Computed values

With optB88-vdW//rev-vdW-DF2, we obtain for the reaction RhCl2* → RhCl* + Cl* on Al/Rh-terminated RhAl(110) precovered with 6.9 Al(CH3) per nm² (1.01 nm² cell) (remark: this method puts whole depositions too far uphill; an adsorbed state may be short-lived; only a state on top of the layer, and a chemisorbed one may have been missed; the layer rearranges into a higher form than its reference, and a lower one may exist) a reaction energy for separately adsorbed reactants and products of -4.76 eV.
Calculations on the reaction AlH2(hfac)* → AlH2* + hfac* on Al/Cu-terminated η2-CuAl(001) (axes b < c < a) (hfac: hexafluoroacetylacetonate) with RPBE//rev-vdW-DF2 (remark: this method puts whole depositions too far uphill) yield a reaction energy for separately adsorbed reactants and products of 0.61 eV.
With RPBE//r2SCAN+rVV10, we obtain for the reaction F* + H* → HF(g) (recombinative desorption) at two neighbouring top atoms (C-F and C-H) on otherwise H-terminated 4H-SiC(000-1) (0.98 nm² surface cell) (remark: not checked against measurements) a ΔE_rxn (to separated products) of 2.49 eV, a ΔE_rxn to the adsorbed products, prior to product desorption of 2.25 eV and an E_des of the gas-phase product of 0.24 eV.
With HSE06-D3(BJ)//r2SCAN+rVV10 with a CCSD(T) cluster correction, we obtain for the etch step (*N)3Si(NH2) + HF(g) + H2O(g) → (*N)3SiF + H2O(g) + NH3(g) (HF replacing NH2, with H2O as the proton's relay) on β-Si3N4(10-10) with 4.5 NH2 and 4.5 NH per nm² (1.32 nm² cell) (remark: not checked against measurements) a ΔE (separated reactants → separated products) of -0.89 eV and an energy of the adsorbed products relative to the separated reactants of -1.91 eV.
Calculations on the elementary step CH2NH2* + * → CHNH2* + H* on Pt(111) with optB88-vdW//rev-vdW-DF2 (remark: not checked against measurements) yield a reaction energy for separately adsorbed reactants and products of 0.15 eV.
Calculations on the reaction Si-CH3 + HBr → Si-Br + CH4 of one molecule with one Si-CH3 bond in a-SiC:H with 42 at.% H (modeled as Si40C44H60) (for cleavage of one typical Si–C bond of length 1.89 Å, Si center bound to 4 C, departing C bound to 3 H and 1 Si, angles at C of 111°, 111° and 112° to the bond) with r2SCAN+rVV10 (remark: this method missed its lab check on reaction energies; the glass is a bond-switching model) yield an overall reaction energy from the separated molecule and glass to the reacted glass and gaseous by-product (negative if exothermic) of -1.30 eV.
With optB88-vdW//rev-vdW-DF2, we obtain for the dissociation of adsorbed SiHF into adsorbed SiH and F on Ni/Si-terminated NiSi(010) (b < a < c setting) (remark: not checked against measurements) a reaction energy for separately adsorbed reactants and products of -0.19 eV.
Calculations on the surface reaction NH2_ads → NH_ads + H_ads on RuAl(110), Al/Ru termination with r2SCAN+rVV10//rev-vdW-DF2 (remark: not checked against measurements; the slab's lower magnetic state isn't used) yield a reaction energy for separately adsorbed reactants and products of -0.70 eV.
Calculations on the etch step *Zr + *OH + HBr(g) → *Zr-Br + H2O(g) (HBr turning OH into H2O; once the site has reacted with 1 HBr) on bare m-ZrO2(001) (1.07 nm² supercell) with RPBE//r2SCAN+rVV10 (remark: not checked against measurements; other bonds change too; the surface is metastable, as it has a lower form) yield a ΔE (separated reactants → separated products) of 0.06 eV, an energy of the adsorbed products relative to the separated reactants of -0.70 eV and a desorption energy E_des of the volatile product of 0.76 eV.
Calculations on the reaction NH* + O* → OH* + N* on Al-terminated Ni2Al3(10-11) with rev-vdW-DF2 (remark: not checked against measurements) yield a reaction energy for separately adsorbed reactants and products of 0.33 eV.
Calculations on the reaction SiHCl2* → SiHCl* + Cl* (decomposition of an adsorbed fragment; the group's Cl moves to a surface Si atom that is three or more bonds from its site, and its Si atom bonds to a surface Si atom that is two bonds from its site) at the two atoms of one dimer (Si-SiHCl2 and Si-H) on otherwise clean Si(001)-2×1 (2.36 nm² cell) with rev-vdW-DF2//r2SCAN+rVV10 (remark: not checked against measurements; a state with two lone dangling bonds may have a lower, spin-polarized form; the reference surface relaxed to a lower form) yield an E_rxn of -0.28 eV.
Calculations on the reaction Ta(CH3O)N* + H* → TaN* + CH3OH* on N-terminated ε-TaN(10-11) with optB88-vdW//rev-vdW-DF2 (remark: this method puts whole depositions too far uphill) yield a reaction energy for separately adsorbed reactants and products of 1.85 eV.
Calculations on the reaction Ge-Ge + H2 → Ge-H + H-Ge of one molecule with one Ge-Ge bond in a-GeSe (reaction at one typical bond 2.72 Å long, with 2 Se and 1 Ge around the attacked germanium and 2 Se and 2 Ge around the outgoing one, whose remaining bonds lie 114°, 115° and 127° from the reacting bond) with r2SCAN+rVV10 (remark: this method missed its lab check on reaction energies; a learned potential made the glass) yield an E(product) − E(empty glass) − E(free molecule) of 0.53 eV.
With r2SCAN+rVV10, we obtain for the reaction P=O + H2 → P(H)-OH of one molecule with one P=O bond in borophosphosilicate glass (Si28B6P4O75, B:P:Si = 3:2:14) (at a single P=O bond (length 1.45 Å) picked for a low-lying product, the P attacked having 4 O bonded and the O of the double bond having 1 P) (remark: this method missed its lab check on reaction energies; the glass is a bond-switching model) an E(product) − E(empty glass) − E(free molecule) of 0.29 eV.
Calculations on the bond scission step AlH(CH3)2* → Al(CH3)2* + H* on the Al/Sc-terminated (111) facet of Al3Sc at an initial coverage of 5.2 I* per nm² (1.16 nm² surface supercell) with RPBE//rev-vdW-DF2 (remark: this method puts whole depositions too far uphill; an adsorbed state may be short-lived; the layer rearranges into a higher form than its reference, and a lower one may exist) yield a reaction energy for separately adsorbed reactants and products of -0.17 eV.
With rev-vdW-DF2, we obtain for the elementary step CHC* + * → C2* + H* on Rh(100) (remark: not checked against measurements) a reaction energy for separately adsorbed reactants and products of 0.84 eV.
Calculations on AlHI* → AlH* + I* on the Al-terminated D0₂₃ ZrAl3(110) surface with optB88-vdW//rev-vdW-DF2 (remark: this method puts whole depositions too far uphill) yield a reaction energy for separately adsorbed reactants and products of -0.11 eV.
With HSE06-D3(BJ)//r2SCAN+rVV10, we obtain for the reaction O-H* + Sn(OMe)4 → O-Sn(OMe)3* + MeOH (first ligand exchange) on hydroxylated β-Ga2O3(010), with 5.8 terminal OH and 5.8 bridging OH per nm² (1.37 nm² cell) (remark: not checked against measurements) a ΔE_rxn from the separated reactants to the separated products of -0.85 eV, an overall reaction energy at the best site found, separated reactants to separated products of -2.79 eV, a reaction energy ΔE, separated reactants → adsorbed products (before desorption) of -2.17 eV and a desorption energy of the gas-phase product of 1.32 eV.
Calculations on the reaction F* + H* → HF(g) (recombinative desorption) at facing atoms of two dimer rows (Ge-F and Ge-H) on otherwise unpassivated Si(001)-(2×1) (surface cell area 2.36 nm²) with rev-vdW-DF2//r2SCAN+rVV10 (remark: not checked against measurements; a state with two lone dangling bonds may have a lower, spin-polarized form) yield a reaction energy ΔE_r to the isolated products of 0.95 eV, a surface reaction energy excluding product desorption of 0.66 eV and a desorption energy of the gas-phase product of 0.29 eV.
Calculations on dissociation of adsorbed CH3CH(CH2)NC(CH3)NC(CH3)CH3 into CH3C(CH3)NC(CH3)NCH(CH2)CH2* and H* on Al-terminated NiAl(100) with rev-vdW-DF2 (remark: not checked against measurements) yield a reaction energy for separately adsorbed reactants and products of -0.55 eV.
Calculations on the reaction HfBr2* → HfBr* + Br* on Hf/N-terminated HfN(100) with r2SCAN+rVV10//rev-vdW-DF2 (remark: this method puts whole depositions too far uphill) yield a reaction energy for separately adsorbed reactants and products of 0.70 eV.
With rev-vdW-DF2, we obtain for CHCHCCCHCHC* dissociation into CCHCHCC* and C2H2* on Ir(100) (remark: not checked against measurements) a reaction energy for separately adsorbed reactants and products of -0.05 eV.
With r2SCAN+rVV10, we obtain for the reaction Sn-O + H2O → Sn-OH + H-O of one molecule with one Sn-O bond in amorphous ZnSnO3 (at one 2.15 Å bond picked for a low transition state, with the attacked Sn bonded to 6 O, and the leaving O to 2 Sn and 1 Zn at angles of 102° and 103° to the bond) (remark: this method missed its lab check on reaction energies; a learned potential made the glass; other bonds change too; the search is unsure in glasses with a metal; the attacked bond doesn't fully break) an E(product) − E(empty glass) − E(free molecule) of -0.15 eV.
With r2SCAN+rVV10//rev-vdW-DF2, we obtain for *WO(C2H5)F3 + *H → *WOF3 + *C2H6 on W(110) (remark: this method puts whole depositions too far uphill) a reaction energy for separately adsorbed reactants and products of 0.06 eV.
Calculations on the reaction SiBr3CH3* → SiBr2CH3* + Br* on Mo/Si-terminated tetragonal MoSi2(110) with r2SCAN+rVV10//rev-vdW-DF2 (remark: not checked against measurements) yield a reaction energy for separately adsorbed reactants and products of -0.45 eV.
With rev-vdW-DF2//r2SCAN+rVV10, we obtain for the reaction O-Hf(NEt2)3* + H → O-Hf(NEt2)2* + HNEt2 (ligand's removal by a hydrogen atom; following O-H* + Hf(NEt2)4 → O-Hf(NEt2)3* + HNEt2; the grafted Hf is bonded to one O and one OH of the surface) on α-cristobalite SiO2(101) with 4.9 single silanols per nm² (1.63 nm² cell) (remark: not checked against measurements) a ΔE_rxn from the separated reactants to the separated products of -0.15 eV, a reaction energy ΔE, separated reactants → adsorbed products (before desorption) of -0.70 eV and a desorption energy of the gas-phase product of 0.55 eV.
Calculations on the reaction Al(CH3CH(CH2)CH3)* + H* → Al* + CH3CH(CH3)CH3* on Al/Cu-terminated θ-CuAl2(101) with RPBE//rev-vdW-DF2 (remark: this method puts whole depositions too far uphill) yield a reaction energy for separately adsorbed reactants and products of -0.18 eV.
With RPBE//r2SCAN+rVV10, we obtain for the reaction I* + H* → HI(g) (recombinative desorption) at two bonded surface atoms (Ge-I and Ge-H) on Ge(110) with H termination away from the reaction site (surface cell area 1.36 nm²) (remark: not checked against measurements) a reaction energy ΔE_r to the isolated products of 1.49 eV, a surface reaction energy excluding product desorption of 1.64 eV and a desorption energy of the gas-phase product of -0.15 eV.
Calculations on the reaction Si-O + H2 → Si-H + H-O of one molecule with one Si-O bond in a-Al2SiO5 (avg. over 3 typical bond sites) with PBE0-D3(BJ) on r2SCAN+rVV10 geometries (remark: the same calculation in r2SCAN+rVV10 missed its lab check on reaction energies; a learned potential made the glass; the search is unsure in glasses with a metal; at some sites the attacked bond doesn't fully break) yield an E(product) − E(empty glass) − E(free molecule) of 1.43 eV.
Calculations on the reaction HCOOH* → HCOO* + H* on Ru(0001) precovered with 5.9 Cl per nm² (1.02 nm² cell) with rev-vdW-DF2 (remark: not checked against measurements) yield a reaction energy for separately adsorbed reactants and products of -0.68 eV.
Calculations on HI* → H* + I* on (CH3)3CN-precovered Mo(110) (2.9 (CH3)3CN/nm²) (1.75 nm² surface supercell) with RPBE//rev-vdW-DF2 (remark: not checked against measurements) yield a reaction energy for separately adsorbed reactants and products of -2.55 eV.
With r2SCAN+rVV10//rev-vdW-DF2, we obtain for the splitting of SiCl3N(CH3)2* into N(CH3)2* and SiCl3* on the silicon-terminated (021) face of ZrSi2 (c the shortest axis, b the longest) (remark: not checked against measurements) a reaction energy for separately adsorbed reactants and products of -1.37 eV.